Within HISS, bromine replacing fluorine in a sheet of CuF3 (1/24 substitution) (remark: doubtful) is found to have an electron affinity (EA) of 8.5 eV.
A (100) film of BaGaAlTe4 (about 8 Å thick (on the ordered crystal's own axes), with S for the outermost Te) was studied in TASK, where its electron affinity (EA) equals 2.4 eV.
A two-dimensional structure of Ga8Te3Se5 was studied in revTPSS (remark: doubtful), where its electron affinity (EA) equals 4.0 eV.
A two-dimensional structure of trigonal BeTlSbCl6 [P3, No. 143] (1L nanosheet) was studied in r2SCAN+rVV10 (remark: doubtful), where its electron affinity (EA) equals 1.7 eV.
The (11-20) surface of CsLaTe2 [R-3m] (14.1 Å film) was studied in r2SCAN, where its electron affinity (EA) equals 2.5 eV.
A (11-20)-oriented surface of rhombohedral MgPb3S4 [R-3m, No. 166] (slab thickness = 10.1 Å) was studied in HISS, where its electron affinity (EA) equals 3.8 eV.
A (100)-oriented surface of tetragonal In4GaP4As [I-4m2, No. 119] (slab thickness = 6.2 Å) was studied in HSE06, where its electron affinity (EA) equals 4.5 eV.
Within PBEsol+D3, a (11-20)-oriented surface of trigonal InBP2 [P3m1, No. 156] (slab thickness = 3.6 Å) is found to have an electron affinity (EA) of 4.1 eV.
Within r2SCAN, the (110) surface of Sr3PbTe4 [P4/mmm] (13.1 Å film) is found to have an electron affinity (EA) of 2.8 eV.
Within HSE06, the (100) surface of Zn3SSeTe [Imm2] (6.0 Å film) is found to have an electron affinity (EA) of 3.4 eV.
The (010) surface of SrGaBi [Pnma] (9.7 Å film) was studied in HSE06, where its electron affinity (EA) equals 3.6 eV.
A (110)-oriented surface of orthorhombic Cu2GeSe3 [Cmc2_1, No. 36] (slab thickness = 11.7 Å) was studied in HISS, where its electron affinity (EA) equals 4.1 eV.
Within HISS, a (100)-oriented surface of orthorhombic MgGaNO [Pca2_1, No. 29] (slab thickness = 11.2 Å) is found to have an electron affinity (EA) of 2.5 eV.
A (11-20)-oriented surface of trigonal In2Al2AsSb3 [P3m1, No. 156] (slab thickness = 8.8 Å) was studied in LDA, where its electron affinity (EA) equals 3.9 eV.
A two-dimensional structure of Bi2SbGaTe6 was studied in HSEsol, where its electron affinity (EA) equals 4.8 eV.
A (110)-oriented surface of orthorhombic SrO2 [Immm, No. 71] (slab thickness = 9.1 Å) was studied in HISS, where its electron affinity (EA) equals 0.7 eV.
A sheet of LaPtI was studied in r2SCAN, where its electron affinity (EA) equals 3.9 eV.
Within HSE06, a (11-20)-oriented surface of trigonal CsRbCd2P2 [P-3m1, No. 164] (slab thickness = 8.8 Å) is found to have an electron affinity (EA) of 2.1 eV.
A (100)-oriented surface of tetragonal Rb2SrSnTe4 [I-42m, No. 121] (slab thickness = 13.0 Å) was studied in EV93, where its electron affinity (EA) equals 3.4 eV.
Within PBEsol, the (110) surface of Cs2Ni3S4 [Fmmm] (5.0 Å film) (remark: doubtful: the cells may differ in a second way, such as a distortion that only some of them made, so their differences needn't come from the stated change) is found to have an electron affinity (EA) of 2.9 eV.
Within r2SCAN+D4, a (010)-oriented surface of monoclinic Ga4N2PAs [Cm, No. 8] (slab thickness = 3.5 Å) is found to have an electron affinity (EA) of 3.1 eV.
A (010)-oriented surface of orthorhombic Cd3S2Te [Fdd2, No. 43] (slab thickness = 19.2 Å) was studied in r2SCAN, where its electron affinity (EA) equals 4.4 eV.
Within vdW-DF3-opt2, the (110) surface of Bi2Ti2O7 [C2/m] (11.2 Å film) is found to have an electron affinity (EA) of 4.0 eV.
Within LDA, a (11-20)-oriented surface of trigonal CsLiTeCl6 [P312, No. 149] (slab thickness = 6.6 Å) is found to have an electron affinity (EA) of 5.3 eV.
Within HSEsol, a (11-20)-oriented surface of rhombohedral Co2MoSi3 [R3m, No. 160] (slab thickness = 5.7 Å) is found to have an electron affinity (EA) of 4.5 eV.
Within r2SCAN, a (100)-oriented surface of tetragonal Rb2PdH4 [I4/mmm, No. 139] (slab thickness = 15.0 Å) is found to have an electron affinity (EA) of 1.9 eV.
A (110) slab of CdSnSb2 (t ≈ 14 Å, outermost Sb atoms replaced with P) was studied in PBEsol, where its electron affinity (EA) equals 4.4 eV.
Within r2SCAN, the (110) surface of CuGa2AsSe2 [Cmc21] (11.9 Å film) is found to have an electron affinity (EA) of 3.9 eV.
Within HSE06+D3(BJ), a two-dimensional structure of rhombohedral GeP [R-3m, No. 166] (2-layer) is found to have an electron affinity (EA) of 4.4 eV.
Within r2SCAN, a (010) film of Ba2InPbP (about 10 Å thick (on the ordered crystal's own axes)) is found to have an electron affinity (EA) of 3.0 eV.
Within r2SCAN+D3(BJ), a two-dimensional structure of monoclinic SnPt2S2Se4 [C2/m, No. 12] (1L nanosheet) is found to have an electron affinity (EA) of 4.5 eV.
Within HISS+SOC, the (001) surface of PbSeO4 [P21/c] (3.5 Å film) is found to have an electron affinity (EA) of 3.2 eV.